## O6 Ru1 Sr2 Ti1 (P4/mmm), uniaxially strained by +3% along [100], zero transverse strain
PBE results
average nearest-neighbor distance ⟨dNN⟩: 2.136 Å
shortest O–X distance (X in the first shell): 1.945 Å
first-shell O bond distance (max.): 2.034 Å

## As1 In1 Pt5 (P4/mmm), biaxially strained by +3% in the (100) plane, cell otherwise fixed
PBE results
average nearest-neighbor distance ⟨dNN⟩: 2.686 Å
shortest As–X distance (X in the first shell): 2.578 Å
first-shell As bond distance (max.): 2.622 Å

## Mo1 S2 Se1 Te1 W1, two-dimensional crystal, ε = +1.6% along the shortest lattice translation, zero transverse strain
PBEsol results
average nearest-neighbor distance ⟨dNN⟩: 2.469 Å
z_max − z_min of the atomic positions: 3.418 Å
shortest S–X distance (X in the first shell): 2.392 Å
first-shell S bond distance (max.): 2.423 Å

## Ga3 In5 Se8 (P3m1), shear strain of +1.2% between the [0001] and [1-100] directions
r²SCAN+D3(BJ) results
average nearest-neighbor distance ⟨dNN⟩: 2.577 Å
shortest Ga–X distance (X in the first shell): 2.508 Å
first-shell Ga bond distance (max.): 2.614 Å

## cobalt aluminide (CoAl) (R-3m), fixed AgAl cell
PBE results
average nearest-neighbor distance ⟨dNN⟩: 2.599 Å
average nearest-neighbor distance at the 12-coordinate Co site: 2.779 Å

## Ni3Ag2CuSn2 (Pmm2), +3% biaxial strain in the (001) plane, other dimensions held
r²SCAN results
average nearest-neighbor distance ⟨dNN⟩: 2.648 Å
shortest Ag–X distance (X in the first shell): 2.765 Å
first-shell Ag bond distance (max.): 3.155 Å

## Pt1 S2 Se2 Sn1 (Pm), biaxially strained by +4.5% in the (001) plane, cell otherwise fixed
PBE+D3(BJ) results
average nearest-neighbor distance ⟨dNN⟩: 2.591 Å
shortest Pt–X distance (X in the first shell): 2.487 Å
first-shell Pt bond distance (max.): 2.544 Å

## GaLu3O6 (R3), on the lattice of GaSc3O6
r²SCAN results
average nearest-neighbor distance ⟨dNN⟩: 1.989 Å
average nearest-neighbor distance at the 6-coordinate Lu site: 2.168 Å

## Ge2 N2 O1 (Cmc21), -0.8% biaxial strain parallel to (001)
PBEsol results
remark: doubtful
average nearest-neighbor distance ⟨dNN⟩: 1.788 Å
shortest Ge–X distance (X in the first shell): 1.764 Å
first-shell Ge bond distance (max.): 1.833 Å

## CoAuCu2Sn4 (P2/m), -3% biaxial strain in the (001) plane, other dimensions held
PBEsol results
average nearest-neighbor distance ⟨dNN⟩: 2.547 Å
shortest Au–X distance (X in the first shell): 2.510 Å
first-shell Au bond distance (max.): 2.729 Å

## KCO2 (Pbam), +1.5% shear strain between [010] and [001]
PBE results
average nearest-neighbor distance ⟨dNN⟩: 1.660 Å
shortest O–X distance (X in the first shell): 1.264 Å
first-shell O bond distance (max.): 1.269 Å

## Al2 Ga1 In1 O6 (Cm), shear strain of +2.25% between the [001] and [010] directions
PBEsol results
average nearest-neighbor distance ⟨dNN⟩: 1.860 Å
shortest Al–X distance (X in the first shell): 1.783 Å
first-shell Al bond distance (max.): 2.127 Å

## I1 Nb1 Sb1 (P3m1), fixed NbAsI cell
PBE+D3(BJ) results
average nearest-neighbor distance ⟨dNN⟩: 2.760 Å
average nearest-neighbor distance at the 3-coordinate Sb site: 2.755 Å

## Au2 P1 Pb1 Sb1 (Amm2), fixed Au2GePSb cell
PBEsol results
average nearest-neighbor distance ⟨dNN⟩: 2.413 Å
mean first-shell distance at the Pb site: 2.911 Å

## HfZrTi2N4 (Cm), +3% uniaxial strain along [010], other dimensions held
PBEsol results
average nearest-neighbor distance ⟨dNN⟩: 2.142 Å
shortest N–X distance (X in the first shell): 2.106 Å
first-shell N bond distance (max.): 2.276 Å

## Ag1 Co3 (Pmmm), fixed FeCo3 cell
PBEsol results
average nearest-neighbor distance ⟨dNN⟩: 2.324 Å
average nearest-neighbor distance at the 12-coordinate Ag site: 2.509 Å

## AgCuO (Cmme), +2% uniaxial strain along [001], other dimensions held
PBEsol results
average nearest-neighbor distance ⟨dNN⟩: 1.915 Å
shortest Cu–X distance (X in the first shell): 1.814 Å
first-shell Cu bond distance (max.): 1.814 Å

## Re2 S1 Se2 Te1, two-dimensional crystal
PBEsol results
average nearest-neighbor distance ⟨dNN⟩: 2.466 Å
z_max − z_min of the atomic positions: 3.536 Å
cell parameter a: 3.134 Å
cell length b: 5.936 Å
average nearest-neighbor distance at the 6-coordinate Re site: 2.542 Å

## Mg3CdS4 (P-6m2), on the lattice of Mg3ZnS4
PBEsol results
average nearest-neighbor distance ⟨dNN⟩: 2.437 Å
average nearest-neighbor distance at the 5-coordinate Cd site: 2.551 Å

## K1 La1 O6 Sn2 (P4/mmm), biaxially strained by +3% in the (001) plane, cell otherwise fixed
r²SCAN results
average nearest-neighbor distance ⟨dNN⟩: 2.225 Å
shortest O–X distance (X in the first shell): 2.024 Å
first-shell O bond distance (max.): 2.108 Å

## ZrTi3N4 (Cmmm), +3% uniaxial strain along [100], other dimensions held
r²SCAN results
average nearest-neighbor distance ⟨dNN⟩: 2.152 Å
shortest Zr–X distance (X in the first shell): 2.173 Å
first-shell Zr bond distance (max.): 2.276 Å

## As5 Ga1 In4 (Imm2), shear strain of +0.75% between the [010] and [100] directions
r²SCAN results
average nearest-neighbor distance ⟨dNN⟩: 2.569 Å
shortest Ga–X distance (X in the first shell): 2.463 Å
first-shell Ga bond distance (max.): 2.521 Å

## Co6 Fe1 Mn1 (Fm-3m), fixed MnFePd6 cell
PBE results
average nearest-neighbor distance ⟨dNN⟩: 2.762 Å
average nearest-neighbor distance at the 12-coordinate Co site: 2.762 Å

## Mo3 Re1 S6 Se2 (Cm), shear strain of +3% between the [100] and [010] directions
r²SCAN+D3(BJ) results
average nearest-neighbor distance ⟨dNN⟩: 2.408 Å
shortest Re–X distance (X in the first shell): 2.356 Å
first-shell Re bond distance (max.): 2.490 Å

## Al1 N2 Sc1 (P3m1), fixed ScGaN2 cell
PBE results
average nearest-neighbor distance ⟨dNN⟩: 1.995 Å
average nearest-neighbor distance at the 4-coordinate Al site: 1.995 Å

## gamma-TiFeH2 (Cmmm), biaxially strained by -2.4% in the (001) plane, cell otherwise fixed
PBE results
average nearest-neighbor distance ⟨dNN⟩: 1.804 Å
shortest H–X distance (X in the first shell): 1.734 Å
first-shell H bond distance (max.): 1.940 Å

## WSSe (P-6m2), on the lattice of ReSSe
PBE+D3(BJ) results
average nearest-neighbor distance ⟨dNN⟩: 2.460 Å
average nearest-neighbor distance at the 6-coordinate W site: 2.460 Å

## Al4 Ni1 Pt3 (R3), biaxially strained by +1% in the (0001) plane, cell otherwise fixed
PBEsol results
average nearest-neighbor distance ⟨dNN⟩: 2.521 Å
shortest Ni–X distance (X in the first shell): 2.500 Å
first-shell Ni bond distance (max.): 2.611 Å

## Al1 As3 In2 (P3m1), fixed In2AlP3 cell
PBEsol results
average nearest-neighbor distance ⟨dNN⟩: 2.455 Å
average nearest-neighbor distance at the 4-coordinate As site: 2.488 Å

## BaMgC2O6 (R-3m), +2.25% biaxial strain in the (10-10) plane, other dimensions held
PBE results
average nearest-neighbor distance ⟨dNN⟩: 1.547 Å
shortest Ba–X distance (X in the first shell): 2.990 Å
first-shell Ba bond distance (max.): 3.395 Å

## indium monoselenide (InSe) (Pnnm), fixed InS cell
PBEsol results
average nearest-neighbor distance ⟨dNN⟩: 2.591 Å
average nearest-neighbor distance at the 3-coordinate Se site: 2.653 Å

## Mo2CoNiP2 (P-62m), +3% shear strain between [0001] and [1-100]
PBE results
average nearest-neighbor distance ⟨dNN⟩: 2.280 Å
shortest Co–X distance (X in the first shell): 2.191 Å
first-shell Co bond distance (max.): 2.855 Å